Simulation summary

Crystal; Space group; Functional; Result; measured
Al2SeS2; R3m, #160; HSE06+D3; "calculated Eg^dir 2.73 eV; crystal density 3.32 g/cm³"; -
LiVCl6; R-3, #148; HSE06 hybrid DFT; calculated Eg^dir 1.66 eV; -
YNb3O6; P63/mcm; HSE06 hybrid DFT; "calculated Eg^dir 2.01 eV; calculated Eg (with SOC) 1.96 eV"; -
LiGaO2; P41212, #92; HSE06 hybrid DFT; calculated Eg^dir 5.12 eV; LiGaO2 (Pna21): band gap 5.2 eV